First-principles data

Within PBEsol ΔSCF on r2SCAN+rVV10 geometries, a surface W atom (bonded to 10 W, and to F and Mo of the adsorbate; level with the adsorbate-free surface's top heavy atom; one of 2 alike) beside the adsorbed product of the step MoF6 → MoF5* + F* on bare W(110) (coverage 0.88 per nm²) (remark: its lab check passed, but had no case like this; the product may have lower forms) is found to have a W 4f7/2 binding energy (referenced to the Fermi level, calibrated to one measured line) of 31.35 eV and a ΔEB(W 4f7/2) relative to the substrate line of -0.05 eV.